Simulation summary

Calculations on the gas-phase reaction BiCl2I → BiCl2 + I with a collision-limit estimate on ωB97M-V//PBE0-D3(BJ) (remark: not checked against measurements) yield a log10 of an upper bound on the high-pressure rate constant in s⁻¹ at 200 °C of -3.1, a log10 of an upper bound on the high-pressure rate constant in s⁻¹ at 300 °C of 0.3 and a log10 of an upper bound on the high-pressure rate constant in s⁻¹ at 400 °C of 2.7. Calculations on the gas-phase reaction Ni(allyl)2 → Ni(allyl) + allyl with a collision-limit estimate on r²SCAN-D4//PBE0-D3(BJ) (remark: not checked against measurements) yield a log10 of an upper bound on the high-pressure rate constant in s⁻¹ at 200 °C of -18.6, a log10 of an upper bound on the high-pressure rate constant in s⁻¹ at 300 °C of -11.8 and a log10 of an upper bound on the high-pressure rate constant in s⁻¹ at 400 °C of -7.1. With a collision-limit estimate on CCSD(T)//PBE0-D3(BJ), we obtain for the gas-phase reaction GaCl2(NEt2) → GaCl(NEt2) + Cl (remark: not checked against measurements) a log10 of an upper bound on the high-pressure rate constant in s⁻¹ at 200 °C of -29.3, a log10 of an upper bound on the high-pressure rate constant in s⁻¹ at 300 °C of -21.1 and a log10 of an upper bound on the high-pressure rate constant in s⁻¹ at 400 °C of -15.4. Calculations on the gas-phase reaction W(vinyl)F5 → WF5 + vinyl with a collision-limit estimate on CCSD(T)//PBE0-D3(BJ) (remark: not checked against measurements) yield a log10 of an upper bound on the high-pressure rate constant in s⁻¹ at 200 °C of -6.0, a log10 of an upper bound on the high-pressure rate constant in s⁻¹ at 300 °C of -1.5 and a log10 of an upper bound on the high-pressure rate constant in s⁻¹ at 400 °C of 1.6.